With r²SCAN+rVV10, we obtain for Ag3Cl4 (space group R-3m) (remark: the magnetic order is undecided) a maximum on-site magnetic moment of 0.12 Bohr magnetons, a μ_0M_s of 0.05 T, an absolute spin polarisation at the Fermi level of 36 % and a FM stabilisation energy against the most favourable competing order of 0.6 meV per magnetic atom.

Calculations on BeNiAl₄O₈ (space group R-3m) with r²SCAN+U yield a maximum on-site magnetic moment of 1.71 Bohr magnetons, a μ_0M_s of 0.00 T and a FM stabilisation energy against the most favourable competing order of -5 meV per magnetic atom.

Calculations on Al₃VO₆ (space group R3) with DFT-r2SCAN yield a maximum on-site magnetic moment of 1.51 Bohr magnetons, a μ_0M_s of 0.00 T and a FM stabilisation energy against the most favourable competing order of -3 meV per magnetic atom.

With DFT-r2SCAN, we obtain for Ba₂EuZn₂ (space group Cmcm) a maximum on-site magnetic moment of 6.92 Bohr magnetons, a μ_0M_s of 0.00 T, an absolute spin polarisation at the Fermi level of 0.00 % and a FM stabilisation energy against the most favourable competing order of -16 meV per magnetic atom.

Calculations on Mn₆Sn₂B (space group P-62m) with DFT-r2SCAN yield a maximum on-site magnetic moment of 3.48 Bohr magnetons, a μ_0M_s of 1.72 T, an absolute spin polarisation at the Fermi level of 57 % and a FM stabilisation energy against the most favourable competing order of 13 meV per magnetic atom.

With DFT-HSE06, we obtain for Mg₇Ni₄V₄O₁₇ (space group P-1) a maximum on-site magnetic moment of 1.67 Bohr magnetons, a μ_0M_s of 0.00 T and a FM stabilisation energy against the most favourable competing order of -27 meV per magnetic atom.

With DFT-r2SCAN, we obtain for Ni3N (space group Cmmm) a maximum on-site magnetic moment of 1.08 Bohr magnetons, a μ_0M_s of 0.00 T, an absolute spin polarisation at the Fermi level of 0.00 % and a FM stabilisation energy against the most favourable competing order of -17 meV per magnetic atom.

With DFT-r2SCAN, we obtain for Mo₁₇FeSi₃₆ (space group P4/mmm) a maximum on-site magnetic moment of 1.92 Bohr magnetons, a μ_0M_s of 0.00 T, an absolute spin polarisation at the Fermi level of 0.00 % and a FM stabilisation energy against the most favourable competing order of -16 meV per magnetic atom.

Calculations on RuReSiO8 (space group C2221) with r²SCAN+rVV10 yield a maximum on-site magnetic moment of 1.29 Bohr magnetons, a μ_0M_s of 0.00 T and a FM stabilisation energy against the most favourable competing order of -132 meV per magnetic atom.

With DFT-r2SCAN, we obtain for Fe₃Ni₄Al (space group I4/mmm) a maximum on-site magnetic moment of 3.05 Bohr magnetons, a μ_0M_s of 1.40 T, an absolute spin polarisation at the Fermi level of 50 % and a FM stabilisation energy against the most favourable competing order of 79 meV per magnetic atom.

Calculations on Na₇GdBe₈GaO₄(AsO₄)₇ (space group C2) with DFT-r2SCAN (remark: the magnetic order is undecided) yield a maximum on-site magnetic moment of 6.86 Bohr magnetons, a μ_0M_s of 0.12 T and a FM stabilisation energy against the most favourable competing order of 0.0 meV per magnetic atom.

With DFT-r2SCAN, we obtain for La6VO12 (space group R-3) a maximum on-site magnetic moment of 0.09 Bohr magnetons, a μ_0M_s of 0.04 T, an absolute spin polarisation at the Fermi level of 97 % and a FM stabilisation energy against the most favourable competing order of 36 meV per magnetic atom.